Simulation summary

dimerized Si(100)-(2×1) with one terminal Si-H bond per dimer atom, etch step H2O2(g) → OH (on the site's neighbour Si) + OH (on the site's own Si), with the surface's Si-Si parted (the first reaction of H2O2 near the Si-O back bond of (*O)2(*SiH)SiH; O inserted in two of its back bonds), 1.18 nm² cell
functional: transition-state theory on r²SCAN+rVV10
remark: this method missed its lab check on barriers; another bond may react more easily
log10 of the elementary-step rate per free surface site in s⁻¹ from the gas at p = 1 Torr and T = 25 °C: -0.4
log10 of the elementary-step rate per free surface site in s⁻¹ from the gas at p = 1 Torr and T = 250 °C: 0.8
log10 of the elementary-step rate per free surface site in s⁻¹ from the gas at p = 1 Torr and T = 600 °C: 1.6
log₁₀ of the surface reaction rate constant k (s⁻¹) from the adsorbed state at 25 °C: 5.2
log₁₀ of the surface reaction rate constant k (s⁻¹) from the adsorbed state at 250 °C: 8.3
log₁₀ of the surface reaction rate constant k (s⁻¹) from the adsorbed state at 600 °C: 10.0